Simulation summary

Within WC, AgCuInSc in F4̄3m is found to have a density of states within about 0.4 eV of the Fermi level of 0.393 states/eV per atom.
Within PBEsol, AuCd₂Co₂RhTa₂ in P4̄m2 (2 + 2 superlattice) is found to have a density of states within about 0.4 eV of the Fermi level of 0.618 states/eV per atom, a spin polarisation near the Fermi level of 0.93 % and a largest spin moment on one atom of 1.044 μB.
AlCoRuTa in F4̄3m was studied in PBEsol, where its density of states within about 0.4 eV of the Fermi level equals 0.596 states/eV per atom, its spin polarisation near the Fermi level equals 36.35 % and its largest spin moment on one atom equals 0.798 μB.
Within r2SCAN, TaRh in Pmma is found to have a density of states within about 0.4 eV of the Fermi level of 0.842 states/eV per atom.
Ag₂AlLaPb in P4/mmm (2 + 2 superlattice) was studied in r2SCAN, where its density of states within about 0.4 eV of the Fermi level equals 0.435 states/eV per atom.
Within r²SCAN-L, PtRh₂Ti₄ in R3̄m is found to have a density of states within about 0.4 eV of the Fermi level of 1.179 states/eV per atom.
Al₃NiRu in Cmmm (1 + 1 superlattice) was studied in HSE06, where its density of states within about 0.4 eV of the Fermi level equals 0.330 states/eV per atom.
CoFeMn₂ in Amm2 (1 + 1 superlattice) was studied in r2SCAN, where its density of states within about 0.4 eV of the Fermi level equals 1.253 states/eV per atom.
CoAlGe in P4/nmm was studied in PBEsol+SOC, where its density of states within about 0.4 eV of the Fermi level equals 0.482 states/eV per atom, its largest spin moment on one atom equals 0.392 μB and its largest orbital moment on one atom, in size equals 0.019 μB.
Within rev-vdW-DF2, 1T-NbS₂ in P3̄m1 is found to have a density of states within about 0.4 eV of the Fermi level of 0.513 states/eV per atom.
NiRhTa₂ in Pmm2 (3 + 3 superlattice) was studied in HSE06, where its density of states within about 0.4 eV of the Fermi level equals 0.638 states/eV per atom.
Ru₄SiV₂Zn in P4/nmm (2 + 2 superlattice) was studied in r2SCAN, where its density of states within about 0.4 eV of the Fermi level equals 0.260 states/eV per atom.
NbPdTa in P4/nbm (2 + 2 superlattice) was studied in r2SCAN, where its density of states within about 0.4 eV of the Fermi level equals 0.870 states/eV per atom.
IrRu₂Zr₃ in P4/mmm was studied in r2SCAN, where its density of states within about 0.4 eV of the Fermi level equals 0.586 states/eV per atom.
Within PBEsol, Ti10VCr in P-62m (2 + 2 superlattice) is found to have a density of states within about 0.4 eV of the Fermi level of 1.429 states/eV per atom, a spin polarisation near the Fermi level of 6.77 % and a largest spin moment on one atom of 1.656 μB.
Ge₂Pt in Pnnm was studied in HSE06, where its density of states within about 0.4 eV of the Fermi level equals 0.281 states/eV per atom.
Fe₇Zr₂ in C2/m was studied in PBEsol, where its density of states within about 0.4 eV of the Fermi level equals 1.065 states/eV per atom, its spin polarisation near the Fermi level equals -21.50 % and its largest spin moment on one atom equals 2.129 μB.
Mo2FeCoIr4 in Pmmm (2 + 2 superlattice) was studied in optPBE-vdW, where its density of states within about 0.4 eV of the Fermi level equals 0.955 states/eV per atom.
Cr₃Ge₂Mo₃ in R3̄ (2 + 2 superlattice) was studied in EV93, where its density of states within about 0.4 eV of the Fermi level equals 0.680 states/eV per atom.
Co₄Si₄TiZr in P4/mmm (1 + 1 superlattice) was studied in LDA, where its density of states within about 0.4 eV of the Fermi level equals 0.631 states/eV per atom.
Within WC, Mg₂Si₂Y in I4/mmm is found to have a density of states within about 0.4 eV of the Fermi level of 0.419 states/eV per atom.
Within PBEsol, kotulskite (PdTe) in P63/mmc is found to have a density of states within about 0.4 eV of the Fermi level of 0.514 states/eV per atom.
CoLa in P6₃/mmc was studied in MVS, where its density of states within about 0.4 eV of the Fermi level equals 0.702 states/eV per atom, its spin polarisation near the Fermi level equals -2.93 % and its largest spin moment on one atom equals 1.037 μB.
Within r2SCAN, Cd₂SSe₄Te in C2/m (2 + 2 superlattice) (remark: doubtful: the k-mesh, or the interpolation on it, may be too coarse) is found to have a density of states within about 0.4 eV of the Fermi level of 0.132 states/eV per atom.
CrAu5 in Cmmm was studied in BLYP, where its density of states within about 0.4 eV of the Fermi level equals 0.408 states/eV per atom, its spin polarisation near the Fermi level equals 13.78 % and its largest spin moment on one atom equals 3.947 μB.
C15 ZrMn2 in Fd-3m was studied in rSCAN, where its density of states within about 0.4 eV of the Fermi level equals 1.064 states/eV per atom, its spin polarisation near the Fermi level equals 14.95 % and its largest spin moment on one atom equals 1.728 μB.
Within r²SCAN+rVV10, TiPt4 in R-3m is found to have a density of states within about 0.4 eV of the Fermi level of 0.984 states/eV per atom.
C₂MoTa in P6̄m2 (1 + 1 superlattice) was studied in LDA, where its density of states within about 0.4 eV of the Fermi level equals 0.518 states/eV per atom.
Within r2SCAN, RhY in P6₃/mmc is found to have a density of states within about 0.4 eV of the Fermi level of 0.404 states/eV per atom.
Within HSE06, AsPZn in R3m is found to have a density of states within about 0.4 eV of the Fermi level of 0.268 states/eV per atom.
InScTe₂ in P6̄m2 (4 + 4 superlattice) was studied in r2SCAN, where its density of states within about 0.4 eV of the Fermi level equals 0.381 states/eV per atom.
Within PBEsol, GeNbO₄ in P4̄2₁m (2 + 2 superlattice) is found to have a density of states within about 0.4 eV of the Fermi level of 0.286 states/eV per atom.